[r2SCAN] La2RhPt [Amm2]: unscreened plasma energy of the conduction electrons = 4.39 eV, minimum unscreened plasma energy over polarizations = 3.89 eV, lowest plasmon energy = 10.67 eV, fraction of incident sunlight absorbed by an opaque specimen = 45 %, luminous transmittance T_lum for a 10 nm thin film = 20 %, hyperbolic bandwidth = 0.00 eV
[r2SCAN] Sc₃Rh₄Al [R-3m, #166]: unscreened plasma energy of the conduction electrons = 2.66 eV, minimum unscreened plasma energy over polarizations = 2.61 eV, lowest plasmon energy = 12.80 eV, localized surface plasmon resonance quality factor −ε1/ε2 at 633 nm = 0.31, fraction of incident sunlight absorbed by an opaque specimen = 42 %, luminous transmittance T_lum for a 10 nm thin film = 40 %
[r2SCAN] NbPSe [Immm, #71]: unscreened plasma energy of the conduction electrons = 2.98 eV, minimum unscreened plasma energy over polarizations = 2.23 eV, lowest plasmon energy = 20.82 eV, fraction of incident sunlight absorbed by an opaque specimen = 53 %, luminous transmittance T_lum for a 10 nm thin film = 25 %, hyperbolic bandwidth = 0.00 eV
[r2SCAN+rVV10] Ba₄Sb₃ [I-43d, #220]: unscreened plasma energy of the conduction electrons = 1.48 eV, lowest plasmon energy = 9.85 eV, fraction of incident sunlight absorbed by an opaque specimen = 70 %, luminous transmittance T_lum for a 10 nm thin film = 43 %, mean imaginary dielectric constant ε₂ due to interband transitions at wavelengths of 800 to 2500 nm = 6.1
[r2SCAN] ZrNiAuAl [P6₃mc, #186]: unscreened plasma energy of the conduction electrons = 3.03 eV, minimum unscreened plasma energy over polarizations = 2.23 eV, lowest plasmon energy = 14.59 eV, fraction of incident sunlight absorbed by an opaque specimen = 51 %, luminous transmittance T_lum for a 10 nm thin film = 22 %, hyperbolic bandwidth = 0.00 eV
[r2SCAN] Ta₄Zn₃ [P6/mmm, #191]: unscreened plasma energy of the conduction electrons = 4.04 eV, minimum unscreened plasma energy over polarizations = 3.36 eV, fraction of incident sunlight absorbed by an opaque specimen = 39 %, luminous transmittance T_lum for a 10 nm thin film = 18 %, mean imaginary dielectric constant ε₂ due to interband transitions at wavelengths of 800 to 2500 nm = 43
[r2SCAN] Y3Ni4Ga4 [Immm]: unscreened plasma energy of the conduction electrons = 4.48 eV, minimum unscreened plasma energy over polarizations = 3.59 eV, lowest plasmon energy = 13.93 eV, localized surface plasmon resonance quality factor −ε1/ε2 at 633 nm = 0.60, fraction of incident sunlight absorbed by an opaque specimen = 34 %, luminous transmittance T_lum for a 10 nm thin film = 33 %
[r2SCAN] NbFeCo [Imma, #74]: unscreened plasma energy of the conduction electrons = 3.55 eV, lowest plasmon energy = 19.91 eV, fraction of incident sunlight absorbed by an opaque specimen = 38 %, luminous transmittance T_lum for a 10 nm thin film = 15 %, hyperbolic bandwidth = 0.00 eV, mean imaginary dielectric constant ε₂ due to interband transitions at wavelengths of 800 to 2500 nm = 51
[r2SCAN] Ca₂Co [I4/mmm, #139]: unscreened plasma energy of the conduction electrons = 1.31 eV, minimum unscreened plasma energy over polarizations = 0.99 eV, lowest plasmon energy = 7.36 eV, localized surface plasmon resonance quality factor −ε1/ε2 at 633 nm = 0.28, fraction of incident sunlight absorbed by an opaque specimen = 45 %, luminous transmittance T_lum for a 10 nm thin film = 34 %
[r2SCAN] Sr₂Pt₂In [Immm, #71]: unscreened plasma energy of the conduction electrons = 4.04 eV, minimum unscreened plasma energy over polarizations = 2.67 eV, lowest plasmon energy = 10.97 eV, localized surface plasmon resonance quality factor −ε1/ε2 at 633 nm = 0.20, fraction of incident sunlight absorbed by an opaque specimen = 44 %, luminous transmittance T_lum for a 10 nm thin film = 41 %
[r2SCAN] Ni₈Ge₂As [C2/m, #12]: unscreened plasma energy of the conduction electrons = 3.75 eV, minimum unscreened plasma energy over polarizations = 3.00 eV, lowest plasmon energy = 18.82 eV, localized surface plasmon resonance quality factor −ε1/ε2 at 633 nm = 0.27, fraction of incident sunlight absorbed by an opaque specimen = 41 %, luminous transmittance T_lum for a 10 nm thin film = 31 %
[r2SCAN] ScNiAlN [P4/nmm, #129]: unscreened plasma energy of the conduction electrons = 4.25 eV, minimum unscreened plasma energy over polarizations = 3.46 eV, lowest plasmon energy = 12.02 eV, fraction of incident sunlight absorbed by an opaque specimen = 50 %, luminous transmittance T_lum for a 10 nm thin film = 38 %, hyperbolic bandwidth = 0.00 eV